| Formula | Symmetry | Method | Remark | Mixing energy relative to Ge₃N₄ and Si₃N₄ in the Fd-3m structure [meV/atom] |
|---|---|---|---|---|
| Si5GeN8 | R-3m | WC | doubtful: it includes the strain energy of another functional's geometry | 37.15 |
| rhombohedral ordered Si₁.₅Ge₁.₅N₄ | R-3m | rSCAN | doubtful: it includes the strain energy of another functional's geometry | 67.99 |